With optB88-vdW//rev-vdW-DF2, we obtain for atomic H adsorbed on Ru(0001) precovered with 1.3 (Cp) per nm² (1.59 nm² cell) (remark: the same calculation in rev-vdW-DF2 missed its lab check on clean surfaces) a ΔEf (vs. H2(g)) of -0.55 eV.

With rev-vdW-DF2, we obtain for Si(CH3)2(OH) adsorbed on Mo(110) (remark: this method missed its lab check) a reaction energy of formation from gaseous CH4, SiH4, H2O and H2 of -1.91 eV.